- Ba2SrSc4O9 in R-3m: SevenNet-0 (machine-learned potential) (remark: doubtful: the cell and its end members may not have kept one structure) E_mix (ref. Ba3Sc4O9 and Sr3Sc4O9, both R-3m) 14.62 meV per atom